DFT results

We ran r2SCAN+rVV10 on 2-atom In cluster on H-passivated Si(111) with one H per surface Si atom (lowest-energy structure found, unreacted with the surface) (remark: this method missed its lab check; rests on an intact structure that is metastable against reacting with the surface) and found that its binding energy per atom against isolated adatoms (positive if bound) is 0.27 eV, its energy to detach one atom as an isolated adatom is 0.55 eV and its binding energy per atom against free atoms (positive if bound) is 1.03 eV.
When Ag4 cluster on W(110) (lowest-energy structure found, unreacted with the surface) is calculated with DFT-PBEsol (remark: the same calculation in r2SCAN+rVV10 missed its lab check), the binding energy per atom against isolated adatoms (positive if bound) is 0.11 eV, the energy to detach one atom as an isolated adatom is 0.19 eV, the energy per atom relative to the bulk metal is -0.14 eV, the binding energy per atom against free atoms (positive if bound) is 3.23 eV and the energy to split into adsorbed clusters of 2 and 2 atoms is 0.26 eV.